Within HSE06 ΔSCF on r2SCAN+rVV10 geometries, a Hf atom (in Cl3Hf; bonded to 3 Cl, and to Si of the surface) of the adsorbed product of the step Si-H* + HfCl4 → Si-HfCl3* + HCl on Si(111):H with a single H on every topmost Si atom (coverage 0.87 × 10¹⁴ cm⁻²) (remark: not checked against measurements; the product may have lower forms; less sure, as electrons probably drifted into a level that the hole pulls down; less sure for a transition metal in a compound) is found to have a XPS chemical shift of Hf 4f7/2 vs. Hf bonded to 4 Cl in HfCl4(g) of -2.47 eV.

a vacancy of S beside a vacancy of S in the same plane in free-standing monolayer MoSSe (Janus 2H) was studied in r2SCAN+rVV10 (remark: the same atoms are lower as another defect; not checked against measurements), where its formation enthalpy of the neutral defect relative to α-S equals 6.33 eV.

Within r2SCAN, an O atom (bonded to 3 In and 1 Ga; 3.81 Å from the defect) at an O vacancy holding one H (charge -1; as H on metal; the missing O was bonded to 1 In and 3 Zn; nearest metals In at 1.4 Å, Zn at 2.2 Å, Zn at 2.4 Å, Zn at 3.0 Å and In at 3.2 Å) in amorphous InGaZnO4 (remark: not checked against measurements; a learned potential made the glass; metals trap two of the electrons, and in HSE06 such forms are almost never as stable as charge +1; includes a lasting rearrangement of the glass; without the cell's charged background, about 0.2 eV higher per unit of positive charge; with the core hole its sign may differ) is found to have a ΔE_B(O 1s, initial state) with respect to the pristine-film O average of -0.05 eV and an initial-state chemical shift of the O 1s XPS binding energy from the same atom's defect-free value of -0.04 eV.

The reaction [C6H6N]* + MoO2Cl2 → Cl* + [C6H6N]MoO2Cl at a full inhibitor layer of aniline (bound by aniline + OH* → C6H6N* + H2O; 2.7 per nm²) on amorphous MoO3 with an OH density of 4.1 nm⁻², as a model of native Mo oxide (supercell area 1.46 nm², p_gas = 10 Pa) was studied in transition-state theory on HSE06-D3(BJ)//r2SCAN+rVV10 (remark: not checked against measurements; an unconfirmed saddle; its electronic state is in doubt; one patch of a glass that a learned potential made; with estimated vibrations), where its log10 k_fwd (k_fwd in s⁻¹, adsorbed reactant) at 400 °C equals 3.8.